Q: What does r2SCAN+rVV10 give for manganese at the ruthenium position (site 2 of 2) in 6H-BaO3Ru (1 out of 6) (remark: doubtful: the cells may be in different spin or electronic states, so their differences needn't come from the stated change)?
A: The density of states within about 0.4 eV of the Fermi energy is 0.301 states/eV per atom.

Q: What does optB88-vdW give for a neutral magnesium vacancy in AuMgSb in I-4m2 (biaxial ε_∥ = -2% on (001), 24 atoms/cell)?
A: The density of states within about 0.4 eV of the Fermi energy is 0.202 states/eV per atom.

Q: What does AM05 give for indium at the magnesium position in AlMgZr6 in P4/mmm (1 out of 4)?
A: The density of states within about 0.4 eV of the Fermi energy is 0.935 states/eV per atom.

Q: What does r2SCAN-L give for a neutral magnesium-on-palladium antisite (site 3 of 4) in InMg2Pd9 in P4/mmm (supercell size: 24 atoms)?
A: The density of states within about 0.4 eV of the Fermi energy is 0.713 states/eV per atom.